Computed values

GGA-PBEsol predicts that Se grain-boundary diffusion in fcc Ag along the Σ5 (310)[001] symmetric tilt boundary (remark: the same calculation in r2SCAN missed its lab check) has a segregation energy from its most stable site in bulk Ag (negative if bound) of -0.51 eV.